Computed values

Crystal & Space group & Case & Theory & Result \\
\hline
AgCoTe4 (0 0 1) surface & C2/m & outermost layer a half-occupied layer of Ag, subsurface Te & r2SCAN+rVV10 & change in distance of the outermost Ag atoms from the slab midplane on relaxation -0.26 Å \\
half-Heusler RuSbV (1 1 0) surface & - & outermost layer RuSbV, subsurface RuSbV & DFT-r2SCAN & change in distance of the outermost V atoms from the slab midplane on relaxation -0.22 Å; change in distance of the outermost Ru atoms from the slab midplane on relaxation -0.20 Å; change in distance of the outermost Sb atoms from the slab midplane on relaxation 0.28 Å \\
GaMg3Sr (0 0 1) surface & P2_1/m & outermost layer Mg, subsurface Sr & DFT-r2SCAN & change in distance of the outermost Mg atoms from the slab midplane on relaxation -0.21 Å \\
AgAs2Sm (1 0 0) surface & P4/nmm & outermost layer AgAs2Sm, subsurface AgAs2Sm & DFT-r2SCAN & change in distance of the outermost Sm atoms from the slab midplane on relaxation -0.24 Å; change in distance of the outermost Ag atoms from the slab midplane on relaxation -0.02 Å \\
NiSc7Br12 & R-3 & (10-10) surface, ending in Br over Br, Br, Sc, Br, Sc, Br, ScBr and NiSc & r2SCAN+rVV10 & change in distance of the outermost Br atoms from the slab midplane on relaxation -0.06 Å \\
CaO2SSn (1 0 0) surface & P4mm & outermost layer a half-occupied layer of SnOS, subsurface CaO & DFT-r2SCAN & change in distance of the outermost Sn atoms from the slab midplane on relaxation -0.27 Å; change in distance of the outermost O atoms from the slab midplane on relaxation -0.04 Å; change in distance of the outermost S atoms from the slab midplane on relaxation 0.16 Å \\
CoH2O2 (0 0 1) surface & C2/m & outermost layer H, subsurface O & r2SCAN+U+rVV10 & change in distance of the outermost H atoms from the slab midplane on relaxation -0.01 Å \\
Ba2InS5Y (1 0 0) surface & Cmc2_1 & outermost layer Ba2InS5Y, subsurface Ba2InS5Y & r2SCAN+rVV10 & change in distance of the outermost In atoms from the slab midplane on relaxation -0.30 Å; change in distance of the outermost Y atoms from the slab midplane on relaxation -0.43 Å; change in distance of the outermost Ba atoms from the slab midplane on relaxation -0.11 Å \\
CuGaHg2Se4 (0 0 1) surface & I-42m & outermost layer a half-occupied layer of Hg, subsurface 2 Se & r2SCAN+rVV10 & change in distance of the outermost Hg atoms from the slab midplane on relaxation -1.28 Å \\
FeN2W (0001) surface & P6_3/mmc & outermost layer a half-occupied layer of Fe, subsurface N & DFT-r2SCAN & change in distance of the outermost Fe atoms from the slab midplane on relaxation -0.25 Å \\
ordered inverse spinel Ga2MgO4 (0 0 1) surface & P4_122 & outermost layer a half-occupied layer of Ga, subsurface MgGaO4 & DFT-r2SCAN & change in distance of the outermost Ga atoms from the slab midplane on relaxation -1.19 Å \\
Ca2CuP3Zn2 (11-20) surface & P6_3/mmc & outermost layer Ca2CuP3Zn2, subsurface Ca2CuP3Zn2 & DFT-r2SCAN & change in distance of the outermost Ca atoms from the slab midplane on relaxation -0.07 Å; change in distance of the outermost Cu atoms from the slab midplane on relaxation -0.23 Å; change in distance of the outermost Zn atoms from the slab midplane on relaxation -0.30 Å; change in distance of the outermost P atoms from the slab midplane on relaxation 0.06 Å \\